We ran r2SCAN+rVV10 on a free film of θ (C2/m) Al2O3 (with water at a chemical potential of -1.0 eV from a free molecule's energy at 0 K, from bulk and surface energies alone) (remark: this method missed its lab check; rough under about 2 nm) and found that its thickness below which it is more stable than the α (corundum, R-3c) phase (at that phase's density) is 0.97 nm.